r2SCAN meta-GGA gives Sc3Zn7Al2 [R-3m] a resistivity times mean free path along worst axis of 17.8 ×10⁻¹⁶ Ω m².
r2SCAN meta-GGA predicts that CaYPd2Si4 [Amm2] has a colour CIELAB (L*) of 72, a colour CIELAB (a*) of 1, a colour CIELAB (b*) of 5 and a colour CIELAB (C*) of 5.
r2SCAN meta-GGA predicts that Pu2C3-type C3La2 has a unscreened plasma energy of free electrons of 1.40 eV, a lowest plasmon of 12.84 eV, a plasmonic quality −ε1/ε2 at 633 nm of 0.43, a sunlight absorbed by an opaque piece of 47 %, a daylight through a 10 nm film of 52 % and a mean interband ε2 from 800 to 2500 nm of 38.
r2SCAN+rVV10 predicts that CsHgI4In [#11] has a quadrupole coupling size (In) of 68.8 MHz and a highest NQR line (In) of 11.0 MHz.
r2SCAN+U predicts that AcCrO6Ru [#5] has a nearest neighbours (Cr–O) of 1.85 Å, a nearest neighbours (Ru–O) of 1.93 Å and a nearest neighbours (Ac–O) of 2.49 Å.
r2SCAN meta-GGA predicts that AgIn5Zr4 [#123] has a volume of 21.5 Å³ per atom.
r2SCAN meta-GGA gives Co2FePt3 [#65] a mean Bader charge (Fe) of 0.87 e, a mean Bader charge (Co) of 0.55 e and a mean Bader charge (Pt) of -0.66 e.
r2SCAN meta-GGA predicts that NiPt6Rh2 [#12] has a sizes of spin moments (with spin-orbit coupling, Ni) of 1.21 μB, a sizes of spin moments (with spin-orbit coupling, Rh) of 0.90 μB and a sizes of spin moments (with spin-orbit coupling, Pt) of 0.21 μB.